DFT results

At the r2SCAN level, interstitial H in amorphous In-Mg oxide (In:Mg = 5:1) (145-atom sample no. 5) (remark: a learned potential made the glass; not checked against measurements; the RPA puts such levels lower in energy) shows an energy below the CB edge at which the formation energies of the most stable +1 site and the most stable -1 site cross (hydride only for charge -1) of -1.30 eV.